Simulation summary

1. diamond-cubic Ge (Fd-3m, cubic), vacancy-H pair (V_Ge–Hᵢ), at the measured lattice, charge -2, spin 1/2, about Cs symmetry, nucleus: Ge with 4 Ge at 2.45 to 2.49 Å, 4.31 Å from the atom with the most spin, mean of 2 alike: PBEsol on HSE06 geometries (remark: probably depends on the cell's size; sensitive to the k-mesh; the isotropic part lacks core polarization) isotropic component of the germanium-73 hyperfine tensor -6.74 MHz, b(⁷³Ge) (hyperfine tensor with A∥ = a + 2b) -1.76 MHz
2. tetragonal GeO₂, N-vacancy pair (N_O–V_O), charge 0, spin 1/2, about C2v symmetry, nucleus: Ge with 1 N at 1.88 Å and 5 O at 1.90 to 1.98 Å, 6.25 Å from the atom with the most spin: r2SCAN on HSE06 geometries (remark: this charge is never the stable one; the isotropic part lacks core polarization) isotropic component of the germanium-73 hyperfine tensor -67.2 MHz, b(⁷³Ge) (hyperfine tensor with A∥ = a + 2b) -1.51 MHz
3. zincblende Si₀.₅Ge₀.₅, Mn at an interstitial site (Mnᵢ), an ordered alloy, charge 0, spin 3/2, about C3v symmetry, nucleus: Ge with 4 Si at 2.38 to 2.40 Å, 4.9 Å from the atom with the most spin: DD-PBE0 on HSE06 geometries (remark: the ground state is unsure; the isotropic part lacks core polarization) isotropic component of the germanium-73 hyperfine tensor -3.94 MHz, b(⁷³Ge) (hyperfine tensor with A∥ = a + 2b) -0.51 MHz
4. cubic diamond (C), Ge-O pair (Ge_C–O_C), charge +1, spin 1/2, about Cs symmetry, nucleus: Ge with 1 O at 1.77 Å and 3 C at 1.77 to 1.78 Å, part of the defect, 2.73 Å from the atom with the most spin: r2SCAN on HSE06 geometries (remark: the isotropic part lacks core polarization) isotropic component of the germanium-73 hyperfine tensor 0.61 MHz, b(⁷³Ge) (hyperfine tensor with A∥ = a + 2b) -0.31 MHz
5. monoclinic Ga₂O₃, Ge-Mg pair (Ge_Ga–Mg_Ga), charge +1, spin 1/2, on the Ga site with 4 O at a mean 1.84 Å and the Ga site with 6 O at a mean 2.00 Å, about C1 symmetry, nucleus: Ge with 4 O at 1.73 to 1.77 Å, part of the defect, 3.71 Å from the atom with the most spin: DD-PBE0 on HSE06 geometries (remark: the isotropic part lacks core polarization) isotropic component of the germanium-73 hyperfine tensor 0.24 MHz, b(⁷³Ge) (hyperfine tensor with A∥ = a + 2b) -0.05 MHz
6. wurtzite AlN (P6₃mc, hexagonal), Ge-Mg pair (Ge_Al–Mg_Al), charge +1, spin 1/2, about Cs symmetry, nucleus: Ge with 4 N at 1.85 to 1.88 Å, part of the defect, 4.95 Å from the atom with the most spin: DD-PBE0 on HSE06 geometries (remark: the isotropic part lacks core polarization) isotropic component of the germanium-73 hyperfine tensor 0.38 MHz, b(⁷³Ge) (hyperfine tensor with A∥ = a + 2b) -0.12 MHz
7. wurtzite GaN (P6₃mc, hexagonal), Ge-vacancy pair (Ge_Ga–V_N), charge +1, spin 1/2, about C3v symmetry, nucleus: Ge with 3 N at 1.92 Å, part of the defect and with the most spin: DD-PBE0 on HSE06 geometries (remark: the isotropic part lacks core polarization) isotropic component of the germanium-73 hyperfine tensor -422 MHz, b(⁷³Ge) (hyperfine tensor with A∥ = a + 2b) -13.3 MHz
8. m-ZrO₂, Ge-Ta pair (Ge_Zr–Ta_Zr), charge 0, spin 1/2, about C1 symmetry, nucleus: Ge with 3 O at 1.84 to 1.86 Å, part of the defect and with the most spin: DD-PBE0 on HSE06 geometries (remark: this charge is never the stable one; the isotropic part lacks core polarization) isotropic component of the germanium-73 hyperfine tensor -1049 MHz, b(⁷³Ge) (hyperfine tensor with A∥ = a + 2b) -15.3 MHz